amorphous HfO2 on amorphous InGa3Zn2O8, Zn atom (bonded to 3 O at 1.88 to 2.00 Å; 3.6 Å into the amorphous InGa3Zn2O8 from the interface) in a stack by PBEsol ΔSCF on HSE06 geometries (remark: atoms' shifts narrowly missed their lab check; one small model of the interface) → Zn 2p BE shift (reference: mean peak position inside the amorphous InGa3Zn2O8 film) 0.01 eV, ΔE_B(Zn 2p, initial state) relative to the amorphous InGa3Zn2O8 interior mean 0.14 eV, Zn 2p final-state shift vs. the mean BE inside the a-InGa3Zn2O8 layer -0.13 eV
F-covered W(110) at a coverage of 21.2 F atoms/nm², starting from the clean surface, reaction F(g) → F(surface), 0.85 nm² surface cell by rev-vdW-DF2//r2SCAN+rVV10 (remark: r2SCAN+rVV10 missed its lab check; a rebuilt layer, which a real surface needn't reach) → integral reaction energy at this coverage, averaged from zero coverage -4.81 eV
process RuOF(g) + e⁻ → RuF(g) + O⁺(g) + 2e⁻ by PBE0-D3(BJ)//ωB97X-D3(BJ) (remark: not checked against measurements; a ground state's spin is unsure) → thermochemical threshold at 0 K 18.72 eV
Si, point defect Pt(i), charge +1, spin 1/2, about C2h symmetry, nucleus: Si with 4 Si at 2.32 to 2.36 Å, 2.32 Å from the atom with the most spin, mean of 2 alike by HSE06 hybrid DFT (remark: probably depends on the cell's size) → site spin magnetisation (Voronoi-cell integration) 0.007 electrons, d contribution to the site's PAW-sphere spin magnetisation 0.002 electrons
amorphous SiO2 with 4.1 OH per nm², carrying the product of O-H* + RuCp2 → O-Ru(C5H5)* + CpH, reaction Ru(C5H5)* + H2 → RuH* + CpH, 1.45 nm² supercell by r2SCAN+rVV10 (remark: a structure isn't fully relaxed; one patch of a glass that a learned potential made; the precursor's own reaction is doubtful; the slab has a lower form) → zero-point energy correction to the transition-state energy relative to the separated reactants 0.19 eV
(0001) surface of β-Si3N4 with OH and NH coverages of 6.0 and 6.0 nm⁻², ordered monolayer of the silanetriol C12H28O3Si (O-H* + R-Si(OH)3 → O-Si(OH)2R* + H2O, R = dodecyl) by BEEF-vdW on rev-vdW-DF2 geometries (remark: not checked against measurements; the silanes aren't cross-linked; a small difference, which magnifies errors) → differential reaction energy per molecule from 2.00 to 4.00 molecules/nm² (negative = favorable) -0.4 eV
the gas-phase oxidative addition MoCl4 + SiH4 → MoH(SiH3)Cl4 by ωB97X-D3(BJ) (remark: a species has a lower, rearranged form) → 298 K reaction entropy at 1 bar -139.3 J/(mol K), zero-point energy correction to the reaction enthalpy 9.5 kJ mol⁻¹
planar-constrained hexagonal h-ZnO doped with In on 4.17% of cation sites and charge-balanced by 2.08% cation vacancies, zero external stress, random alloy modelled by one Zn45In2O48 SQS by r2SCAN meta-GGA (remark: not checked against measurements) → a lattice parameter 3.434 Å, c lattice parameter 4.480 Å